Simulation summary

At the r²SCAN+rVV10 level, rhombohedral CsGeI3 shows a net magnetic moment μ of 0.0 μB per atom.

According to r²SCANh, Cu1 Li5 O3 [Immm, no. 71] has a net magnetic moment μ of 0.0 μB per atom.

According to r²SCAN+rVV10, Pa1 Pb1 Sb1 [P4/nmm, no. 129] has a net magnetic moment μ of 0.0 μB per atom.

At the DFT-PBE level, Ag3 Cs4 F12 Sr1 [Im-3, no. 204] shows a net magnetic moment μ of 0.1 μB per atom.